Crystal; Space group; Functional; Result
Mn3Ni14Be8Si3; P4/nmm, no. 129; DFT (r2SCAN); bulk modulus 191 GPa
NdFeTe3; Pnma, no. 62; HSE06+D3; density 7.57 g/cm³